Calculated properties

HSE06 hybrid DFT run on diamond-cubic germanium in No. 227, Si–Li defect pair (Si_Ge–Li_i) (remark: shallow levels aren't counted) finished: energetically favoured charge state throughout the gap = 1 e